a-InGaZnO₄ (cooling rate 3 K/ps), Zn atom (bonded to 4 O; 3.92 Å from the defect) at an O vacancy holding one H (charge -1; as H on metal; the missing O was bonded to 2 In and 1 Ga; nearest metals Ga at 1.7 Å, In at 1.8 Å, In at 2.2 Å, Ga at 3.3 Å and Zn at 3.5 Å) | HSE06 on r²SCAN geometries (remark: such values missed their lab check; a learned potential made the glass; it may ionize in a larger cell; metals trap two of the electrons, and in HSE06 such forms are almost never as stable as charge +1) | ⁶⁷Zn quadrupolar coupling constant C_Q: -24.8 MHz